Simulation summary

Compound	Case	Method	Remark	Result
polar orthorhombic (Pca21) Hf₀.₅Zr₀.₅O₂ with Be on 6.25% of the cation sites and compensating vacancies on 3.12% of the O sites	fully relaxed, single Hf₁₅Zr₁₅Be₂O₆₂ SQS	GGA-PBEsol	-	average low-frequency dielectric constant at constant strain 24.5; long-axis (a) static dielectric constant, strain-clamped 20.6; static dielectric constant along b at fixed strain 25.5; polar-axis (c) static dielectric constant, strain-clamped 27.3
Si-substituted anatase TiO₂ (2 Si on Ti sites per 8 formula units)	single quasi-random structure, sp. gr. C2/m, a ≤ b (ideal anatase axes), single domain at 0 K, cell fixed at its stress-free shape and volume	r2SCAN+rVV10 with PBEsol's Born charges and ε∞	this method missed its lab check	mean static dielectric constant ε_0 29.2; ε_a(0) 32.5; static relative permittivity along the b axis 32.9; c-axis static dielectric constant 22.3